DFT results

BiInNi2Hf2 in I-42d, #122 | r2SCAN | one-dimensional rms displacement of Hf atoms at 298 K 0.066 Å | one-dimensional rms displacement of Ni atoms at 298 K 0.069 Å | one-dimensional rms displacement of In atoms at 298 K 0.069 Å | one-dimensional rms displacement of Bi atoms at 298 K 0.065 Å
Ga2SiO4F2 in Pnma | r2SCAN | one-dimensional rms displacement of Ga atoms at 298 K 0.061 Å | one-dimensional rms displacement of Si atoms at 298 K 0.054 Å | one-dimensional rms displacement of O atoms at 298 K 0.068 Å | one-dimensional rms displacement of F atoms at 298 K 0.089 Å
pyrite-type palladium pernitride | r2SCAN | one-dimensional rms displacement of Pd atoms at 298 K 0.071 Å | one-dimensional rms displacement of N atoms at 298 K 0.081 Å
AgCuF6 in R-3 | r2SCAN | one-dimensional rms displacement of Ag atoms at 298 K 0.075 Å | one-dimensional rms displacement of Cu atoms at 298 K 0.075 Å | one-dimensional rms displacement of F atoms at 298 K 0.110 Å
WC-type MoN in P-6m2 | r2SCAN | one-dimensional rms displacement of Mo atoms at 298 K 0.051 Å | one-dimensional rms displacement of N atoms at 298 K 0.068 Å
L12 MgAg3 in Pm-3m | r2SCAN | one-dimensional rms displacement of Mg atoms at 298 K 0.106 Å | one-dimensional rms displacement of Ag atoms at 298 K 0.101 Å
Cd4Se3S in Pmn21 | r2SCAN+rVV10 | one-dimensional rms displacement of Cd atoms at 298 K 0.149 Å | one-dimensional rms displacement of Se atoms at 298 K 0.132 Å | one-dimensional rms displacement of S atoms at 298 K 0.129 Å
Sr6YScB6O18 in R-3, #148 | r2SCAN | one-dimensional rms displacement of Sr atoms at 298 K 0.087 Å | one-dimensional rms displacement of Y atoms at 298 K 0.073 Å | one-dimensional rms displacement of Sc atoms at 298 K 0.070 Å | one-dimensional rms displacement of B atoms at 298 K 0.078 Å | one-dimensional rms displacement of O atoms at 298 K 0.096 Å
Hf2TiNi2Pd2As4 in Pm | r2SCAN | one-dimensional rms displacement of Hf atoms at 298 K 0.067 Å | one-dimensional rms displacement of Ti atoms at 298 K 0.073 Å | one-dimensional rms displacement of Ni atoms at 298 K 0.077 Å | one-dimensional rms displacement of Pd atoms at 298 K 0.079 Å | one-dimensional rms displacement of As atoms at 298 K 0.071 Å
ZnSrCl4 in I4_1/a, #88 | r2SCAN+rVV10 | one-dimensional rms displacement of Sr atoms at 298 K 0.119 Å | one-dimensional rms displacement of Zn atoms at 298 K 0.120 Å | one-dimensional rms displacement of Cl atoms at 298 K 0.139 Å
LiNbO3-type ScFeO3 | r2SCAN+U | one-dimensional rms displacement of Fe atoms at 298 K 0.065 Å | one-dimensional rms displacement of Sc atoms at 298 K 0.065 Å | one-dimensional rms displacement of O atoms at 298 K 0.072 Å
HfMn2 in P63/mmc | r2SCAN | one-dimensional rms displacement of Hf atoms at 298 K 0.063 Å | one-dimensional rms displacement of Mn atoms at 298 K 0.067 Å
B1 gallium(III) nitride | r2SCAN | one-dimensional rms displacement of Ga atoms at 298 K 0.061 Å | one-dimensional rms displacement of N atoms at 298 K 0.068 Å
CdAg2SiS4 in I-42m, #121 | r2SCAN | one-dimensional rms displacement of Ag atoms at 298 K 0.189 Å | one-dimensional rms displacement of Cd atoms at 298 K 0.140 Å | one-dimensional rms displacement of Si atoms at 298 K 0.100 Å | one-dimensional rms displacement of S atoms at 298 K 0.125 Å
BiGdSr2O6 in P2_1/c, #14 | r2SCAN | one-dimensional rms displacement of Sr atoms at 298 K 0.089 Å | one-dimensional rms displacement of Gd atoms at 298 K 0.066 Å | one-dimensional rms displacement of Bi atoms at 298 K 0.057 Å | one-dimensional rms displacement of O atoms at 298 K 0.096 Å
GaIrFeTi in F-43m, #216 | r2SCAN | one-dimensional rms displacement of Ti atoms at 298 K 0.057 Å | one-dimensional rms displacement of Fe atoms at 298 K 0.060 Å | one-dimensional rms displacement of Ir atoms at 298 K 0.053 Å | one-dimensional rms displacement of Ga atoms at 298 K 0.062 Å
In3Cu3O8 in P2_1/c, #14 | r2SCAN | one-dimensional rms displacement of Cu atoms at 298 K 0.074 Å | one-dimensional rms displacement of In atoms at 298 K 0.068 Å | one-dimensional rms displacement of O atoms at 298 K 0.078 Å
PtBa3Se2 in Immm, #71 | r2SCAN+rVV10 | one-dimensional rms displacement of Ba atoms at 298 K 0.108 Å | one-dimensional rms displacement of Pt atoms at 298 K 0.123 Å | one-dimensional rms displacement of Se atoms at 298 K 0.107 Å
arsenopyrite-type FeSbS | r2SCAN | one-dimensional rms displacement of Fe atoms at 298 K 0.055 Å | one-dimensional rms displacement of Sb atoms at 298 K 0.061 Å | one-dimensional rms displacement of S atoms at 298 K 0.061 Å
Bi2MgBa2 in Cmc2_1, #36 | r2SCAN+rVV10 | one-dimensional rms displacement of Ba atoms at 298 K 0.128 Å | one-dimensional rms displacement of Mg atoms at 298 K 0.128 Å | one-dimensional rms displacement of Bi atoms at 298 K 0.117 Å
Mg3(AsO4)2 in P21/c | r2SCAN | one-dimensional rms displacement of Mg atoms at 298 K 0.084 Å | one-dimensional rms displacement of As atoms at 298 K 0.072 Å | one-dimensional rms displacement of O atoms at 298 K 0.093 Å
Fe2BaSe3 in Pm, #6 | r2SCAN+rVV10 | one-dimensional rms displacement of Ba atoms at 298 K 0.147 Å | one-dimensional rms displacement of Fe atoms at 298 K 0.108 Å | one-dimensional rms displacement of Se atoms at 298 K 0.131 Å
DyTlS2 in R-3m, #166 | r2SCAN+rVV10 | one-dimensional rms displacement of Tl atoms at 298 K 0.147 Å | one-dimensional rms displacement of Dy atoms at 298 K 0.088 Å | one-dimensional rms displacement of S atoms at 298 K 0.094 Å
manganese disulfide (MnS2) in P-3m1, #164 | r2SCAN+rVV10 | one-dimensional rms displacement of Mn atoms at 298 K 0.086 Å | one-dimensional rms displacement of S atoms at 298 K 0.089 Å
cobalt carbodiimide (CoCN2) in P6_3/mmc, #194 | r2SCAN | one-dimensional rms displacement of Co atoms at 298 K 0.081 Å | one-dimensional rms displacement of C atoms at 298 K 0.080 Å | one-dimensional rms displacement of N atoms at 298 K 0.091 Å
GdLiO2 in Pnma, #62 | r2SCAN | one-dimensional rms displacement of Li atoms at 298 K 0.121 Å | one-dimensional rms displacement of Gd atoms at 298 K 0.070 Å | one-dimensional rms displacement of O atoms at 298 K 0.082 Å
Sn3Sc5 in P6_3/mcm, #193 | r2SCAN | one-dimensional rms displacement of Sc atoms at 298 K 0.087 Å | one-dimensional rms displacement of Sn atoms at 298 K 0.081 Å
BiAgSr2O6 in P2_1/c, #14 | r2SCAN | one-dimensional rms displacement of Ag atoms at 298 K 0.076 Å | one-dimensional rms displacement of Sr atoms at 298 K 0.096 Å | one-dimensional rms displacement of Bi atoms at 298 K 0.073 Å | one-dimensional rms displacement of O atoms at 298 K 0.102 Å
johannsenite (MnCaSi2O6) | r2SCAN+U | one-dimensional rms displacement of Ca atoms at 298 K 0.091 Å | one-dimensional rms displacement of Mn atoms at 298 K 0.077 Å | one-dimensional rms displacement of Si atoms at 298 K 0.065 Å | one-dimensional rms displacement of O atoms at 298 K 0.084 Å
La4N2S3 in C2/m, #12 | r2SCAN+rVV10 | one-dimensional rms displacement of La atoms at 298 K 0.080 Å | one-dimensional rms displacement of N atoms at 298 K 0.089 Å | one-dimensional rms displacement of S atoms at 298 K 0.101 Å
Tl6TeO12 in R-3, #148 | r2SCAN | one-dimensional rms displacement of Tl atoms at 298 K 0.081 Å | one-dimensional rms displacement of Te atoms at 298 K 0.064 Å | one-dimensional rms displacement of O atoms at 298 K 0.092 Å
hexagonal close-packed yttrium | r2SCAN | one-dimensional rms displacement of Y atoms at 298 K 0.097 Å